Formula & Symmetry & Theory & Remark & Formation energy referenced to the I-42d phases of CuAlSe2 and AuAlSe2 [meV per atom] \\
\hline
Al2 Au1 Cu1 Se4 & I-4, tetragonal & CAM-B3LYP & doubtful: the cell and its end members may not have kept one structure & 2.425 \\